First-principles data

amorphous In-Ga-Zn-O (In:Ga:Zn = 1:3:2), Ga atom (neighbours O at 1.79, 1.81, 1.88 and 1.98 Å; nearest metal Ga at 2.90 Å; 2.81 Å from the defect) at interstitial H (charge +1; as a hydroxyl; nearest metals Zn at 2.4 Å, Zn at 2.5 Å, In at 2.6 Å, Ga at 2.6 Å and In at 2.7 Å); HSE06 on r2SCAN geometries (remark: such values missed their lab check; a learned potential made the glass); ⁷¹Ga quadrupolar coupling constant C_Q 28.8 MHz; quadrupole asymmetry parameter η 0.28
the reaction cyclo[CH(SiCl3)CHCHCHCH]* → cyclo[CH(SiCl2)CHCHCHCH]* + Cl* on Si-terminated NbSi2(10-12); r2SCAN+rVV10//rev-vdW-DF2 (remark: the same calculation in rev-vdW-DF2 missed its lab check; the surface itself rearranges); ETS − EIS, with the adsorbed reactant as initial state 1.35 eV; ETS relative to the gas-phase reactant -0.21 eV
non-crystalline Ga-Zn oxide of metal composition Ga:Zn = 1:5, Zn atom (bonded to 4 O at 1.93 to 2.05 Å) (the higher in coupling of 2 such), defect-free quenched configuration #2; r2SCAN with semicore states (remark: such values missed their lab check; a learned potential made the glass); C_Q(⁶⁷Zn) 23.4 MHz
the reaction CCHCHCCCHO* + O* → CCHCHCCCO* + OH* on Rh(211); optB88-vdW//rev-vdW-DF2 (remark: not checked against measurements); energy change of the surface reaction, each species adsorbed on its own 0.02 eV
tBuNH2 adsorbed on hydroxylated monoclinic HfO2(-111), with 2.3 terminal OH and 2.3 bridging OH per nm², not dissociated, surface concentration 0.76E14 cm-2; r2SCAN+rVV10; net Bader charge of the adsorbate 0.07 e; vacuum-level change caused by the adsorbate -0.54 eV
a-SiO₂, surface OH number density = 4.1 per nm², etch step (*O)2SiF(OH) + HF(g) + H2O(g) → (*O)SiF2(OH) + *OH + H2O(g) (HF breaking the Si-O back bond, with H2O as the proton's relay), initial first coordination shell of one Si: F at 1.59 Å and O at 1.59, 1.61, 1.63 Å, in-plane cell area 1.45 nm²; transition-state theory on ωB97M-V//r2SCAN+rVV10 with a CCSD(T) cluster correction (remark: r2SCAN+rVV10 missed its lab check on barriers; one patch of a glass that a learned potential made; one site of one small amorphous model; the products lie above the transition state; the reference surface relaxed to a lower form; the surface is metastable, as it has a lower form); log10 of the rate coefficient in s⁻¹ for crossing the activation barrier from an intermediate, 25 °C 8.9; log10 of the rate coefficient in s⁻¹ for crossing the activation barrier from an intermediate, 250 °C 11.2
otherwise clean AlN(10-10), reaction NH2* → NH* + H* (decomposition of an adsorbed fragment; the group's H moves to a surface N atom that is three or more bonds from its site, and its N atom bonds to a surface Al atom that is two bonds from its site) at two bonded surface atoms (Al-NH2 and N-H), 1.23 nm² cell; transition-state theory on ωB97M-V//r2SCAN+rVV10 (remark: r2SCAN+rVV10 missed its lab check on barriers); lg(k/s⁻¹), intermediate → TS, at 1100 °C 7.2; lg(k/s⁻¹), intermediate → TS, at 1350 °C 8.1; lg(k/s⁻¹), intermediate → TS, at 1600 °C 8.8
amorphous In-Ga-Zn-O (In:Ga:Zn = 4:2:3), 11 non-hydroxyl O atoms (those within 4 Å of the defect) at interstitial H (charge -1; as a hydroxyl; nearest metals Zn at 2.3 Å, Ga at 2.3 Å, Zn at 2.6 Å, Zn at 2.7 Å and In at 2.7 Å); DFT (r2SCAN) (remark: not checked against measurements; a learned potential made the glass; metals trap two of the electrons, and in HSE06 such forms are almost never as stable as charge +1; without the cell's charged background, about 0.2 eV higher per unit of positive charge); mean O 1s ΔBE (initial state, same atoms, defective minus defect-free) -0.16 eV
NH₂/NH-terminated β-Si₃N₄(0001) (6.0 NH₂ nm⁻², 6.0 NH nm⁻²), band of the scissor of NH2 bonded to Si (4 modes per cell) at the reacting site after the step Mo(CO)6 → Mo(CO)5* + CO, 1.5 nm² surface cell; rev-vdW-DF2 (remark: such values missed their lab check in r2SCAN+rVV10; the product may have lower forms); intensity-weighted mean harmonic frequency 1500 1/cm
InGaZnO4 (P2/m), Pt on Ga's site, Ga and Zn ordered in rows, charge 0, spin 1/2, about Cs symmetry, nucleus: Ga with 5 O at 1.91 to 2.02 Å, 3.14 Å from the atom with the most spin; hybrid DFT (HSE06) (remark: the isotropic part lacks core polarization); ⁶⁹Ga principal hyperfine coupling constant (smallest in magnitude) -26.5 MHz; middle principal value of A(⁶⁹Ga) by magnitude -27.4 MHz; principal value of A(⁶⁹Ga) with the greatest magnitude -27.6 MHz
Na single atom on defective free-standing 1H-WSe₂ monolayer with a four-atom vacancy (1 W + 3 neighbouring Se) cut from the upper side, at the saddle point for penetration through the sheet; r2SCAN+rVV10; deformation energy of the sheet 1.14 eV
gaseous SeHCl⁻, doublet, anion of: chlorohydridoselenium; ωB97X-D3(BJ); zero point energy (ZPE) 0.190 eV
otherwise H-covered Si(110), band of the bend of SiH bonded to three Si (6 modes per cell) at the reacting site after the step SiH2Cl2(g) → SiHCl2* + H* (at two bonded surface atoms (bare Si and bare Si)), 1.3 nm² cell; rev-vdW-DF2 (remark: not checked against measurements; the product may have lower forms); infrared intensity per cell for polarization perpendicular to the surface 3.5 km/mol
short-circuited MoN(0001)/Hf₀.₅Zr₀.₅O₂(111)/MoN(0001) capacitor with a polar Pca2_1 film and N-terminated electrodes, 6 cation layers, ordered cation arrangement, NiAs-type MoN pseudomorphic to the film, single ferroelectric domain, abrupt junctions, P relative to centrosymmetric cubic fluorite; HSE06 band edges on the r2SCAN+rVV10 line-up (remark: this method missed its lab check; the electrode is strained by up to 5.4%; an electrode reconstructed); EC − EF at the interface that the polarisation points away from 3.52 eV; φBn at the interface where P points from the film into the electrode 3.23 eV; Φp (P pointing away from the interface) 2.21 eV; Schottky barrier for holes ΦBp (P toward the contact) 2.50 eV
W substituting for Al at the Σ5 (310)[001] symmetric tilt grain boundary in CsCl-type IrAl, most stable site, one solute atom per 0.85 nm²; DFT (r2SCAN); distance between the tungsten solute and its closest iridium neighbor 2.69 Å; distance between the tungsten solute and its closest aluminum neighbor 2.79 Å; local magnetic moment of the W solute from Hirshfeld analysis 0.00 Bohr magnetons; Voronoi volume of the W solute 16.0 Å3
non-crystalline Ta₂O₅ with 4.7 surface OH groups per square nanometer, (benzene)(1,3-cyclohexadiene)ruthenium adsorbed, surface cell area 1.27 nm²; HSE06-D3(BJ)//r2SCAN+rVV10 (remark: not checked against measurements; one patch of a glass that a learned potential made; the slab has a lower form); ΔE_ads for the molecularly adsorbed state (negative = stable) -1.49 eV